Formula  Space group  Case  Functional  Remark  Result
Si₃H₈* decomposition to SiH₃SiHSiH₃* + H* on the Si termination of C49-TiSi₂(021) in the a < c < b cell setting  -  -  optB88-vdW//rev-vdW-DF2  the same calculation in rev-vdW-DF2 missed its lab check; an adsorbate has partly split; further bonds break past the saddle  activation barrier from the adsorbed reactant 0.01 eV
a free-standing (101) film of 5 cation layers cut from tetragonal (P42/nmc) HfO2  -  indexed on a 3.6 × 3.6 × 5.2 Å cell, with 1 × (O replaced by 2 F) on each face per 45 Å² cell  one-shot HSE06 on r2SCAN+rVV10 orbitals and geometries  not checked against measurements; it may have no barrier to the lower form; only metastable; the k-mesh can miss a band edge  ionisation energy (mean of both faces) 8.99 eV; electron affinity (mean of both faces) 2.73 eV; calculated band gap (counting any surface states) 6.26 eV
single Cl atom inserted into amorphous Ti₃₇Al₂₇C₃₆  -  averaged over structural models, ZPE neglected  PBEsol on rescaled r2SCAN geometries  not checked against measurements; for H in metallic glasses such barriers are mostly above the measured ones; a learned potential made the glass  activation energy of permeation (per atom, from Cl2 gas) 1.59 eV
HNEtMe adsorbed on bare Ru(0001)  -  undissociated, 0.99 molecules/nm²  vdW-DF2  -  shortest bond from adsorbate N to surface Ru 2.38 Å
gaseous Pt(PMe3)3  -  -  PBE0-D3(BJ)  -  dipole moment 0.22 D; HOMO energy -4.67 eV; calculated HOMO-LUMO gap 4.17 eV; zero-point energy 898.5 kJ/mol; standard entropy at 298 K 681 J/(mol K); harmonic wavenumber of the strongest infrared band 948 cm-1
W  Im3̄m  substrate-free layer, 0.67 nm thick, parallel to the (110) plane, 3 atomic layers thick, top surface covered by an ordered nitrogen overlayer at 7 atoms nm⁻², T = 300 K, current ∥ [001]  PBEsol on rescaled r2SCAN geometries  not checked against measurements  ballistic conductance per width (Fermi level shifted by -0.2 eV) 8.44 G₀/nm; ballistic conductance per width (Fermi level shifted by -0.1 eV) 9.12 G₀/nm; ballistic conductance per width (Fermi level shifted by +0.1 eV) 6.99 G₀/nm; ballistic conductance per width (Fermi level shifted by +0.2 eV) 6.82 G₀/nm
Al(CH₃)₃ + H₂O₂ → Al(CH₃)₂(OOH) + CH₄ (gas-phase protonolysis)  -  -  ωB97M-V//ωB97X-D3(BJ)  -  reaction enthalpy at 298 K -156.8 kJ/mol; Gibbs energy of reaction at 100 °C and 1 bar -146.4 kJ/mol; Gibbs energy of reaction at 200 °C and 1 bar -144.0 kJ/mol; Gibbs energy of reaction at 300 °C and 1 bar -141.5 kJ/mol; Gibbs energy of reaction at 400 °C and 1 bar -139.1 kJ/mol
amorphous phase of In-Ga-Zn-O with 2:3:1 cation stoichiometry  -  metal with the most spin at an O vacancy (charge +1)  HSE06 on r2SCAN geometries  not checked against measurements; a learned potential made the glass; this method's Ga and In couplings were 30 to 70% too small in two measured radicals; the isotropic part lacks core polarization; such forms are almost never the stable ones; some sites may ionize in a larger cell  isotropic ¹¹⁵In hyperfine coupling (mean over 9 sites where that is In) 4755 MHz; isotropic ¹¹⁵In hyperfine coupling (lowest of 9 sites where that is In) 2281 MHz; isotropic ¹¹⁵In hyperfine coupling (highest of 9 sites where that is In) 7023 MHz; scatter (1σ) of the isotropic ¹¹⁵In hyperfine coupling (over 9 sites where that is In) 1876 MHz; isotropic ⁶⁹Ga hyperfine coupling (mean over 16 sites where that is Ga) 1934 MHz; isotropic ⁶⁹Ga hyperfine coupling (lowest of 16 sites where that is Ga) 818 MHz
(101̄0) face of GaN with no preadsorbed species  -  etch step *NH2 + *NH → *N + NH3(g) (NH3 forming from NH2 and a neighbouring NH; once the site has reacted with 3 HF), 0.99 nm² slab model  transition-state theory on RPBE//r2SCAN+rVV10  not checked against measurements; the initial surface may have a lower form; the products lie above the transition state  log10 of the rate constant of crossing the barrier in s⁻¹ (25 °C) -32.1; log10 of the rate constant of crossing the barrier in s⁻¹ (250 °C) -12.3; log10 of the rate constant of crossing the barrier in s⁻¹ (600 °C) -1.7
nitrided SiO₂/Si(110)  -  Si atom (bonded to 1 H at 1.49 Å and 3 Si at 2.34 to 2.37 Å; 0.7 Å into the Si from the interface) in a stack  r2SCAN ΔSCF on HSE06 geometries  atoms' shifts narrowly missed their lab check; one small model of the interface; the frozen core made Si's shifts 12% too large in test molecules  core-level Si 2p binding-energy shift (relative to the mean line inside the Si) -0.03 eV
the gas-phase dissociative ionization e⁻ + AlH2(NEtMe) → AlH2⁺ + NEtMe + 2 e⁻  -  -  PBE0-D3(BJ)//ωB97X-D3(BJ)  not checked against measurements  thermochemical threshold energy at 0 K 11.02 eV
gaseous MgCl(SMe)  -  -  PBE0-D3(BJ)  -  Mg-Cl distance (centre to ligand) 2.180 Å; Mg-S distance (centre to ligand) 2.275 Å; intrinsic atomic orbital charge on the central Mg 1.52 e; Bader charge on the central Mg 1.64 e
Cu-doped Σ13 (431)[1̄11] symmetric tilt grain boundary of bcc Mo  -  substituted for Mo, areal solute concentration 0.99 atoms/nm²  PBEsol + Landauer transport  the same calculation in r2SCAN missed its lab check on pure metals' clean boundaries; may not be converged  specific resistance added to the clean boundary's 0.059 fΩ m²; specific resistance 0.830 fΩ m²; mean electron reflection probability 50.5 %; Landauer conductance per area 0.6082 ×10¹⁵ S/m²
B2(a) → 2 B(a) on PtSi(011) (Si termination, b < a < c)  -  -  r2SCAN+rVV10//rev-vdW-DF2  the same calculation in rev-vdW-DF2 missed its lab check; the saddle has no imaginary mode on a rigid slab; the barrier may be too low, as DFT didn't follow the whole path  activation barrier from the adsorbed reactant 1.29 eV
α-cristobalite SiO₂(101) surface with 4.9 single silanol groups per nm²  -  Si atom (in C4H12NSi; bonded to N and 2 C, and to O of the surface) of the adsorbed product of the step O-H* + SiMe2(NMe2)2 → O-SiMe2(NMe2)* + HNMe2, adsorbed at a surface density of 0.61 × 10¹⁴ per cm²  PBEsol ΔSCF on r2SCAN+rVV10 geometries  not checked against measurements; the product may have lower forms  core-level Si 2p3/2 binding-energy shift (relative to Si bonded to 2 N and 2 C in gaseous SiMe2(NMe2)2) 1.04 eV
Al-terminated Al₃Ta(110) with an adsorbed O atom  -  -  r2SCAN+rVV10//rev-vdW-DF2  the same calculation in rev-vdW-DF2 missed its lab check  formation energy (against H2O(g) and H2(g)) -1.59 eV
vapor-phase conversion of NbCl₅ to Nb(N(CH₃)₂)Cl₄ by ligand exchange with SiH₃N(CH₃)₂ (byproduct SiH₃Cl)  -  -  transition-state theory with Eckart tunneling on PW6B95-D3(BJ)//ωB97X-D3(BJ)  not checked against measurements  log10 of the rate constant in cm³ molecule⁻¹ s⁻¹ (100 °C, high-pressure limit) -18.2; log10 of the rate constant in cm³ molecule⁻¹ s⁻¹ (200 °C, high-pressure limit) -17.7; log10 of the rate constant in cm³ molecule⁻¹ s⁻¹ (300 °C, high-pressure limit) -17.4; log10 of the rate constant in cm³ molecule⁻¹ s⁻¹ (400 °C, high-pressure limit) -17.1
ferroelectric Pca2_1 HfO₂(001) film sandwiched between Mo-terminated MoN(0001) electrodes under short-circuit conditions  -  single-domain slab with 8 cation planes, MoN in the NiAs structure strained to fit it, atomically abrupt interfaces, polarization measured from the cubic fluorite structure  HSE06 band edges on the r2SCAN+rVV10 line-up  this method missed its lab check; the electrode is strained by up to 5.7%  electron barrier (interface that the polarization points away from) 2.16 eV; electron barrier (interface that the polarization points toward) 2.59 eV; hole barrier (interface that the polarization points away from) 4.01 eV; hole barrier (interface that the polarization points toward) 3.58 eV
an O vacancy holding one H in amorphous In-Zn oxide (In:Zn = 1:3)  -  mean over sites  DD-PBE0  a learned potential made the glass; not checked against measurements; only 10 of 21 sites gave a value; in r2SCAN it would probably ionise first at some sites  lowest single-hop barrier (charge +1, H moves among the metals) 1.40 eV
near-interfacial V_O defect with one N atom added, a-SiO₂ on a-InGaZnO₄  -  1.6 angstroms inside the SiO₂ (amorphous) from interface 1  HSE06  one site in one model; shallow levels aren't counted  stable charge with the Fermi level at the VBM of amorphous InGaZnO4 1 e; stable charge with the Fermi level at the CBM of amorphous InGaZnO4 -1 e
otherwise H-covered Ge(110)  -  reaction Si3H8(g) → Si2H5* + SiH3* (dissociative adsorption) at two bonded surface atoms (bare Ge and bare Ge), 1.36 nm² cell  rev-vdW-DF2//r2SCAN+rVV10  not checked against measurements  adsorption energy before reaction (negative if bound) -0.48 eV; reaction energy (from the separated reactants to the product) -1.57 eV
amorphous InGaZnO4  -  Ga atom (bonded to 4 O; 3.00 Å from the defect) at an O vacancy holding one H (charge +1; as H on metal; the missing O was bonded to 2 In, 1 Ga and 1 Zn; nearest metals In at 2.0 Å, Zn at 2.1 Å, Ga at 2.2 Å, In at 2.8 Å and Zn at 3.2 Å)  HSE06 on r2SCAN geometries  such values missed their lab check; a learned potential made the glass  quadrupole coupling C_Q of ⁷¹Ga 19.1 MHz
Si-C bond breaking by acid hydrolysis (H₃O⁺, aqueous) in the Si(OSiH₃)₃-CH₃ cluster model of a low-dielectric-constant organosilicate  -  adduct-free direct pathway, 1 M etchant, 3 added explicit waters  ωB97M-V/SMD//B3LYP-D4  this method missed its lab check; probably too high, as the hydronium must stay beside the bond  electronic energy of the reactant complex relative to the separated reactants -32.3 kJ/mol; electronic energy of the transition state relative to the separated reactants (Si-O forms, Si-C breaks and 3 H transfers) 141.7 kJ/mol; electronic energy of the product complex relative to the separated reactants -101.8 kJ/mol
second transition state in the aqueous cleavage of the Si-H bond of Si(OSiH3)(SiH3)(OH)-H (a cluster model of silicon with oxygen) by F⁻  -  3 further explicit waters, etchant at 1 mol/L, associative path; at this point: Si-H breaks and 2 H transfers  ωB97M-V/SMD//B3LYP-D4  -  Si-H Wiberg bond order (bond to the leaving group) 0.16; intrinsic atomic orbital charge on the central Si 1.50 e; intrinsic atomic orbital charge on the leaving H -0.37 e